DFT results

NaSnBiAs2 [R3m] by r2SCAN+rVV10 -> ρ 6.14 g cm⁻³, E_hull (compound itself excluded from the hull) -8 meV per atom, E_coh per atom 2.93 eV/atom, DOS at the Fermi level 0.04 per eV per atom
PdH [R3m] by isotropic Eliashberg theory in r2SCAN -> r2SCAN superconducting transition temperature from isotropic Eliashberg theory 30.3 K [experiment: PdH (phase not stated): superconducting temperature = 8.8 K (H-implanted Pd, maximum, ion/Pd ratio 1.0)]
tetradymite-type Bi2SeTe2 [#166] by HSE06 with spin-orbit coupling -> SOC-included electronic gap at the HSE06 level 0.27 eV, E_inv (HSE06, negative for inverted bands) -0.28 eV
Cs6PtTe2 [P-62m] by r2SCAN+rVV10 (remark: without LO-TO splitting) -> highest optical phonon frequency at Γ 90 1/cm
orthorhombic scandium molybdate by r2SCAN, of the electrons alone, at long wavelengths -> refractive index 1.783, birefringence Δn 0.031
rhombohedral CaMo6S8 [#148] by r²SCAN -> ρ 5.18 g cm⁻³, E_hull (compound itself excluded from the hull) -17 meV per atom, E_coh per atom 4.98 eV/atom, DOS at the Fermi level 0.68 per eV per atom
rhombohedral bismuth(III) sulfide [#166] by r2SCAN+D4 -> enthalpy of formation -0.42 eV/atom [experiment: Bi2S3 (orthorhombic, Pnma): formation enthalpy = -143.1 kJ/mol (298 K)]
tetragonal Ca2Cu6Ge6Na [#139] by GGA-PBEsol -> total magnetic moment per atom 0.00 μ_B/atom
sodium beta-alumina (NaAl11O17) by HSE -> total magnetic moment per atom 0.00 μ_B/atom
GaInO3 II by r²SCAN -> zero-frequency permittivity ε(0) used in polaron modelling 11.8
rhombohedral C5Hf3HoTa [#160] by r²SCAN (remark: 4f moments left out) -> total magnetic moment per atom 0.00 μ_B/atom
cubic CoCs3F6 [#225] by r2SCAN+U -> ρ 4.53 g cm⁻³, E_hull (compound itself excluded from the hull) -7 meV per atom
Dy3BiGe3S12 [R3c] by r²SCAN (remark: 4f moments left out) -> total magnetic moment per atom 0.00 μ_B/atom
orthorhombic B2NbO6Rb [#31] by r2SCAN, averaged at 300 K -> avg. mh* 2.34 mₑ
NaGaSi2 [I-42d] by GGA-PBE -> V/N 20.1 A^3/atom
orthorhombic H2ILiSr [#63] by r²SCAN -> maximum zone-center phonon frequency without the nonanalytic correction 1027 1/cm, position of the strongest IR band 896 1/cm, fraction of the total IR intensity in the strongest line 28 %, IR intensity of the strongest mode 1789 km/mol per formula unit, total IR intensity per unit volume 60.06 km/mol per Å³
Cs2KSc3Hf2S10 [Cm] by r2SCAN+rVV10 -> V/N 26.8 A^3/atom
hexagonal GePPd2Sr2 [#187], compare: mixture by LDA against the same mixture -> ΔE_LDA vs. competing-phase mixture 48 meV per atom
hexagonal I7SeTa3 [#186] by HSE -> calculated lowest direct bandgap 1.26 eV
monoclinic GeO6Si2 [#5] by r²SCAN (remark: without LO-TO splitting) -> highest optical phonon frequency at Γ 1121 1/cm
orthorhombic indium(I) iodide [#63] by GGA-PBEsol -> electronic contribution to the dielectric constant 11.18, lowest Γ-point optical vibrational wavenumber 24 1/cm, top of the phonon spectrum at Γ with the LO–TO correction applied 105 1/cm, mean wavenumber of the polar vibrational modes 51 1/cm [experiment: electronic permittivity = 7.7]
hexagonal tungsten phosphide [#187] by GGA-PBEsol -> phonon-limited resistivity along the most conductive direction at 300 K, including spin-orbit coupling 7.48 uOhm cm, resistivity anisotropy ρ_max/ρ_min with SOC 1.7, resistivity of a square wire of width 8 nm at 300 K, including spin-orbit coupling 14.5 uOhm cm
trigonal Ca2LaN2 [#164] by r²SCAN -> V/N 22.2 A^3/atom
LiAlSi2O6 [C2/c] by DD-r2SCANH -> lowest direct band-to-band transition energy minus band gap in DD-r2SCANH 0.10 eV